Simulation summary

Compound, Case, Theory, Remark, "Coverage-induced shift of the transition-state energy from its clean-surface value, both relative to the gas phase [eV]"
Rh(hfac)(CO)₂* → Rh(CF₃C(O)CC(CF₃)O)(CO)₂* + H* step on a rhodium(111) surface precovered with 10.2 silicon atoms per nm², "1.57 nm² cell, hfac: hexafluoroacetylacetonate", rev-vdW-DF2, "this method missed its lab check on clean surfaces' barriers; the barrier may be too high, as the path starts above the reactants' lowest state; the surface itself rearranges; it binds differently on the clean surface", -0.25
elementary step HCOOH* → CHOH* + O* on (CH₃)₃CN-covered Mo(110) with 2.9 preadsorbed (CH₃)₃CN per nm², surface cell area 1.75 nm², RPBE//rev-vdW-DF2, the clean surface's cell may differ in width, 0.76
the reaction Ir(acac)3* → Ir(acac)2* + acac* on Ir(211) precovered with 5.5 CH3 per nm², "1.82 nm² cell, acac: acetylacetonate", RPBE//rev-vdW-DF2, the clean surface's value is doubtful, 4.87
the reaction HCl* → Cl* + H* on Ru(0001) precovered with 6.9 Cl per nm², 1.02 nm² cell, rev-vdW-DF2, this method missed its lab check on clean surfaces' barriers; the saddle is mainly another motion than the bond's breaking; it binds differently on the clean surface; the clean surface's value is doubtful, 0.30